Calculated properties

According to CHGNet 0.3.0 (machine-learned potential), Pd₈Pt₂NbTa in C2/m (+4.5% [100] uniaxial strain, lateral dimensions fixed) has a lowest optical phonon at the zone centre (negative if imaginary) of -40.44 cm⁻¹.

At the DFT (PBEsol) level, Tl₂AgKO₂ in Cm shows a formation energy of -0.59 eV/atom.

At the B1WC level, AlGa₂N₂P in Imm2 (ε_biax = +1% in the (100) plane) shows a calculated smallest direct gap of 1.049 eV.

According to PET-OMat-S (machine-learned potential), Ti5Co in P4/mmm has a bulk modulus of 116 GPa.

According to DFT (PBEsol), WLuO₄ in Cmmm has a formation energy of -2.65 eV/atom.

At the PET-OMAD-S (machine-learned potential) level, WHfB₂ in Amm2 (remark: without LO-TO splitting) shows a highest zone-center phonon of 623 cm-1.

At the HSE06 hybrid DFT level, Al₂InAsP₂ in P3m1 shows a lowest optical phonon at the zone centre (negative if imaginary) of 60.12 cm⁻¹.

According to PET-MAD-S 1.6 (machine-learned potential), InAg₃Sr₂ in Cm (under 2 GPa) (remark: without LO-TO splitting) has a highest zone-center phonon of 152 cm-1.

At the DFT (PBEsol) level, InPtHfLi in F4̄3m shows a bulk modulus of 138 GPa.

According to r²SCAN+rVV10, Al₂GaScN₄ in P4̄2m has a hole mass (harmonic mean over directions) of 2.276 m_e.

According to HSE06 hybrid DFT, AlCuCsF₆ in C2 has a largest spin moment on one atom of 0.848 μB.

According to optB88-vdW, In₂Pd₃ in I4/mmm (remark: doubtful: it includes the strain energy of another functional's geometry) has a formation energy of -0.44 eV/atom.

At the r2SCAN meta-GGA level, Fe₆Ta₃ZrHf₂ in Cmmm shows a volume of 15.0 Å³/atom.

At the r2SCAN meta-GGA level, Al₆FeMn₃ in Amm2 (remark: doubtful: it relaxed to a cell whose proportions differ from the given one's by over 8%) shows a Poisson's ratio (Hill average) of 0.338, a longitudinal speed of sound in a polycrystal of 5.922 km/s, a transverse speed of sound in a polycrystal of 2.929 km/s and an elastic Debye temperature of 408.7 K.

At the optB88-vdW level, BiAuSr in P6₃/mmc (remark: without LO-TO splitting) shows a highest zone-center phonon of 130 cm-1.

At the DFT (PBEsol) level, Li₂GeSe₂Te in Imm2 (ε_biax = +3% in the (001) plane) shows a volume of 25.6 Å³/atom.